Calculated properties

r2SCAN+rVV10 predicts that Hf(NEtMe)4 adsorbed on amorphous SiO2 with 4.1 OH per nm² (coverage 0.69 per nm², intact) (remark: this method missed its lab check; one small patch, and a learned potential made the glass; the surface is metastable, as it has a lower form; at best metastable, as a reacted form is lower in r2SCAN+rVV10) has a binding energy to the surface (negative if bound) of -1.55 eV.